Pt8 V1 Zn2 (C2/m) by DFT (r2SCAN) → ωp 2.27 eV, RMS Fermi velocity 1.84 ×10⁵ m/s, product of resistivity and mean free path 20.5 ×10⁻¹⁶ Ω m², minimum plasma energy ħω_p 2.20 eV, largest principal value of ωp 2.39 eV, figure of merit ρλ along the optimal transport axis 19.1 ×10⁻¹⁶ Ω m²
Co1 In1 Ti2 (P4/mmm) by DFT (r2SCAN) → maximum spin moment within an atomic sphere 1.69 Bohr magnetons
Bi15 O48 Ti12 Y1 (P1) by DFT (r2SCAN) → r²SCAN energy gap without spin-orbit interaction 2.65 eV
Sc5 Sn3 (P6₃/mcm) by DFT (r2SCAN) → Sc 3d partial density of states at the Fermi level per eV per Sc atom 0.88, Sn 5s partial density of states at the Fermi level per eV per Sn atom 0.006, Sn 5p partial density of states at the Fermi level per eV per Sn atom 0.069
Ca2 Mn1 Rh3 (R3̄m) by DFT (r2SCAN) → K0 109 GPa
Rb2K3NaCl6 (C2/m) by r2SCAN+rVV10 → magnitude of e²qQ/h at the Na site 0.518 MHz, Na NQR frequency ν_NQR (highest line) 0.269 MHz
C₃H₈ON₂ (P2₁2₁2) by r2SCAN+rVV10 → E_hull 93 meV per atom, cohesive energy 4.22 eV/atom, ρ 1.30 g/cc
Lu2 Mo1 O6 (C2/c) by r2SCAN + spin-orbit coupling → r2SCAN+SOC band gap 1.98 eV
Sc2HfP (Cmcm) by DFT (r2SCAN) → stiffness matrix element C44 46.5 GPa, stiffness matrix element C55 92.2 GPa, stiffness matrix element C66 72.4 GPa
Co1 Ga2 Nb6 (P6̄2m) by DFT (r2SCAN) → Nb 4d partial density of states at the Fermi level per eV per Nb atom 0.63, Co 3d partial density of states at the Fermi level per eV per Co atom 0.60, Ga 4s partial density of states at the Fermi level per eV per Ga atom 0.011, Ga 4p partial density of states at the Fermi level per eV per Ga atom 0.16
Al7 Au4 La3 (C2/m) by DFT (r2SCAN) → hyperbolic window width 0.00 eV, mean imaginary dielectric constant ε₂ due to interband transitions at wavelengths of 800 to 2500 nm 46
Y4Pt (I4/m) by DFT (r2SCAN) → calculated SOC-corrected band gap 0.00 eV